Simulation summary

HSE06, with r2SCAN's spin-orbit correction run on Se8S in C2, wavelength: 580, thickness: 500, diameter: 5, bias: 0, gap: HSE06, bands: semilocal finished: calculated band gap energy E_g of the photodiode material = 1.67 eV
r²SCAN run on RbBa3O2 in Cmcm, (110) surface finished: work function Φ = 2.06 eV
r2SCAN+U run on LiAlTi2V2O8 in C2221, #20 finished: magnetic moment = 0.00 μ_B/atom
r2SCAN+rVV10 run on Pb3SbF9 in P4/nmm, #129 finished: modulus of rigidity = 20 GPa, Young's modulus E = 54 GPa
r²SCAN run on Ca3Cd(O2)4 in R-3, #148 finished: bulk modulus K = 106 GPa
r2SCANh run on BaNbO2N in P4mm, #99 finished: calculated smallest valence-to-conduction band separation at the same k-point = 2.96 eV, theoretical density = 6.29 g/cm³
r²SCAN run on K3Pb5ThF17(120) surface in Pm, #6 finished: surface energy = 0.38 J/m²
r2SCAN+rVV10 run on HfTiAlB6 in P-6m2, #187 finished: bulk modulus K = 242 GPa
HSE06 run on RbSnBi in Pnma, #62 finished: calculated smallest valence-to-conduction band separation at the same k-point = 1.66 eV, calculated E_gap with SO coupling = 1.35 eV
r²SCAN run on Lu2Ir5InB2 in P4/mbm, #127 finished: magnetic moment = 0.00 μ_B/atom
r2SCAN+rVV10 run on 1T-NbS2 in P-3m1 finished: intraband plasma frequency for a-axis polarisation = 5.32 eV, plasma frequency along the b axis = 5.32 eV, plasma energy along the c direction = 2.03 eV, maximum plasma frequency over all directions = 5.32 eV
r²SCAN run on Ta5N6(20-23) surface in P63/mcm, #193 finished: surface energy = 2.31 J/m²